Computed values

r2SCAN gives Rh substituting for In in ordered In0.25Al0.75As (space group P-43m) (ordered alloy) (remark: this charge state isn't settled) a shortest Rh–As bond length, q = 0 of 2.44 angstrom and a distance of the Rh atom from the lattice site, charge 0 of 0.01 angstrom.